First-principles data

RhAl [Pm-3m], Co migration by the vacancy mechanism, on Rh's site, paired with a vacancy of Rh / optB86b-vdW on r²SCAN geometries / local magnetic moment on Co in the most stable configuration 0 μ_B
anatase-phase TiO2 in which 1 Y and 1 V replace Ti atoms in a cell of 16 formula units, lowest arrangement found, stress-free, space group P1, the ideal anatase cell's axes a ≤ b / LDA (remark: the same calculation in r2SCAN+rVV10 missed its lab check; the cell is polar, so this may be a frozen ferroelectric's response) / soft-mode frequency (E ∥ a) 258 cm^-1 / b-axis soft-mode frequency 36 cm^-1 / soft-mode frequency along the c axis 323 cm^-1 / soft-mode share of the a-axis lattice permittivity 0.26 / relative weight of the soft mode in the phonon part of the permittivity (E ∥ b) 0.48 / soft-mode fraction of the ionic dielectric constant along c 0.29
amorphous InGaZnO4 surface with 6.9 OH groups per nm², band of the bend of OH bonded to two Zn (mixed with the bend of OH bonded to Ga; bend of OH bonded to Al and Zn; the higher in wavenumber of 2 such; one mode per cell) at the reacting site after the step O-AlCl2* + H2O → O-AlCl(OH)* + HCl (earlier: AlCl3 monomer binds at O-H and loses Cl as HCl), 1.2 nm² cell / PBEsol (remark: not checked against measurements; one small patch, and a learned potential made the glass; the product may have lower forms; rough, from few k-points) / in-plane IR intensity per cell (x + y) 23 km/mol
gaseous GeMe(vinyl), name: methyl(vinyl)germanium / binary-encounter-Bethe (BEB) theory on G0W0 levels//ωB97X-D3(BJ) (remark: not checked against measurements) / electron energy E_max at peak ionization cross section 64 eV
Mo(110)-(2×1) with 0.5 ML of O in threefold hollow sites, C atom (in C8H21N2Si; bonded to 3 H and C; one of 4 alike) of reacted SiH2(NEt2)2 (split into C8H21N2Si (on O) and H (on Mo)), coverage 0.55 per nm² / RPBE ΔSCF on r²SCAN+rVV10 geometries (remark: its lab check passed, but had no case like this; other products may be lower; the hole is probably overscreened in this small cell) / EB(C 1s) (EF = 0, calibrated to one experimental line) 285.19 eV
adsorbate-free GaAs(001)-β2(2×4), reaction Zn(C2H5)2(g) → ZnC2H5* + C2H5* (dissociative adsorption) at the two atoms of one dimer (bare As and bare As), the dimer is a top one, 2.55 nm² cell / RPBE//r²SCAN+rVV10 (remark: r2SCAN+rVV10 missed its lab check on barriers) / activation energy with respect to the adsorbed reactant 1.31 eV / TS energy vs. separated reactants 1.79 eV / energy barrier of the reverse step 1.73 eV / max(Ej − Ei) over all states i and later states j of the reaction path 1.79 eV
a 2-atom Re cluster on bare NiSi(010), in the setting Pnma, whose b is the shortest axis, lowest form found, including any reaction with the surface / RPBE (remark: the same calculation in r2SCAN+rVV10 missed its lab check; may include a change of the surface itself; it reacts with the surface, and a lower structure may well be missing; the thin slab distorts; the surface is metastable, as it has a lower form) / cluster binding energy per atom vs. separated adatoms on the surface (positive = bound) 0.15 eV / energy per metal atom referenced to the bulk phase of the metal 0.72 eV / binding energy per atom relative to free atoms (positive = bound) 6.32 eV
Ti at the Σ19 (331) symmetric tilt boundary about the [1-10] axis in fcc Al, most stable site, one solute atom per 0.87 nm² / r2SCAN (remark: may depend on the cell's size) / distance from the Ti solute to the nearest Al atom 2.75 Å / Voronoi volume of the Ti solute 15.7 Å3